The band of the Si-O stretch of OH bonded to Si (mixed with the bend of OH bonded to Si; motion of the slab's own bonds; the lower in wavenumber of 2 such; 2 modes per cell) at the reacting site before the step O-MoOCl3* + NH3 → O-MoOCl2(NH2)* + HCl (earlier: MoOCl4 binds at O-H and loses Cl as HCl) on (101) surface of α-cristobalite SiO₂ with 4.9 Q³ silanols/nm² (1.6 nm² cell) was studied in r²SCAN+rVV10 (remark: not checked against measurements; less sure, as it couples to atoms that were held), where its integrated IR absorption intensity per cell, polarised along the surface normal equals 16 km/mol.